Simulation summary

hydroxylated α-quartz SiO2(0001) with 9.7 geminal silanols per nm², etch step (*O)2Si(OH)2 + HF(g) + HF(g) → (*O)2SiF(OH) + HF(g) + H2O(g) (HF replacing OH, with a second HF as the proton's relay), surface area of 1.44 nm² per cell by transition-state theory on HSE06-D3(BJ)//r²SCAN+rVV10 (remark: r2SCAN+rVV10 missed its lab check on barriers; the products lie above the transition state) → base-10 logarithm of the forward rate constant in s⁻¹ at 25 °C, with the adsorbed state as the initial state -1.0, base-10 logarithm of the forward rate constant in s⁻¹ at 250 °C, with the adsorbed state as the initial state 4.3, base-10 logarithm of the forward rate constant in s⁻¹ at 600 °C, with the adsorbed state as the initial state 7.1
a-InGaZnO4, O atom (bonded to 3 In and 1 Zn; 2.67 Å from the defect) at interstitial H (charge +1; as a hydroxyl; nearest metals Zn at 2.2 Å, In at 2.5 Å, In at 2.6 Å, Ga at 2.6 Å and In at 2.7 Å) by HSE06 on r²SCAN geometries (remark: such values missed their lab check; a learned potential made the glass) → electric quadrupole coupling constant C_Q of the O-17 nucleus 2.49 MHz